Calculated properties

According to r2SCAN, MgPbSeTe in P2/m has a hole effective mass (harmonic mean over directions) of 0.289 m₀.